DFT results

Q: What does DFT-PBEsol give for the point defect Ni_Zr in barium hafnium zirconium oxide Ba2HfZrO6 (P4/mmm) (1/4 substitution)?
A: The lattice constant a is 4.132 Å, the c-axis lattice parameter is 8.265 Å, the average distance from the impurity site to the 6 nearest atoms is 1.967 Å and the relative change in mean atomic volume is -2.858 %.

Q: What does DFT-PBE give for the point defect Nb_Hf in ordered Hf0.5Ti0.5Si (P21/m) (1/8 substitution)?
A: The lattice constant a is 5.134 Å, the b lattice parameter is 3.705 Å, the c-axis lattice parameter is 6.730 Å, the average distance from the impurity site to the 7 nearest atoms is 2.685 Å and the relative change in mean atomic volume is -0.754 %.

Task: estimate the DFT-PBE result for the Rb-Bi compound Rb3Bi (P63/mmc).
Answer: lattice constant a 6.537 Å, c-axis lattice parameter 11.59 Å, crystallographic density Dx 3.605 g cm⁻³, average distance from each atom to its closest neighbor 3.801 Å and minimum nearest-neighbour distance 3.774 Å
As measured, it has a = 6.42, c = 11.46 Å (Na3As type, low-temperature phase, below 503 K). As measured, Rb3Bi (cubic) has a density of 4.27 g/cm³ (X-ray density).

Q: What does DFT-PBEsol give for VTiCN (R3m)?
A: The lattice constant a is 2.945 Å, the c-axis lattice parameter is 14.50 Å, the crystallographic density Dx is 5.709 g cm⁻³, the average distance from each atom to its closest neighbor is 2.071 Å and the minimum nearest-neighbour distance is 2.047 Å.

Task: estimate the DFT-PBEsol result for TaGe2Sb (R3m).
Answer: lattice constant a 3.673 Å, c-axis lattice parameter 20.72 Å, crystallographic density Dx 9.219 g cm⁻³, average distance from each atom to its closest neighbor 2.637 Å and minimum nearest-neighbour distance 2.547 Å

Q: What does DFT-PBEsol give for the lithium lanthanum tin phosphide LiLaSnP2 (Pmmm)?
A: The lattice constant a is 4.030 Å, the b lattice parameter is 4.059 Å and the c-axis lattice parameter is 6.255 Å.

Task: estimate the PBE+D3(BJ) result for ordered PtS1.5Te0.5 (P3m1).
Answer: lattice constant a 3.704 Å and c-axis lattice parameter 9.397 Å

Q: What does DFT-r2SCAN give for the thorium germanide ThGe2 (Cmmm)?
A: The lattice constant a is 4.012 Å, the b lattice parameter is 16.93 Å and the c-axis lattice parameter is 4.152 Å.

Task: estimate the PBE+D3(BJ) result for the point defect Bi_Sn in tin oxide SnO (Pmn21) (12.5% Bi-doped).
Answer: lattice constant a 3.324 Å, b lattice parameter 5.672 Å, c-axis lattice parameter 3.843 Å, average distance from the impurity site to the 3 nearest atoms 2.217 Å and relative change in mean atomic volume -2.453 %

Q: What does rev-vdW-DF2 give for the point defect Sn_Sb in ScGe2SbTe5 (P3m1) (1/4 substitution)?
A: The lattice constant a is 4.197 Å, the c-axis lattice parameter is 17.20 Å, the average distance from the impurity site to the 6 nearest atoms is 3.148 Å and the relative change in mean atomic volume is 0.027 %.

Q: What does DFT-PBEsol give for InGa2SbAs2 (P3m1)?
A: The lattice constant a is 4.217 Å and the c-axis lattice parameter is 10.34 Å.

Task: estimate the rev-vdW-DF2 result for the point defect Bi_W in ordered W0.5Mo0.5Se2 (P-6m2) (+2.4% (0001) epitaxial strain, dopant fraction 1/4).
Answer: lattice constant a 3.358 Å, c-axis lattice parameter 12.98 Å, average distance from the impurity site to the 6 nearest atoms 2.767 Å and relative change in mean atomic volume 0.122 %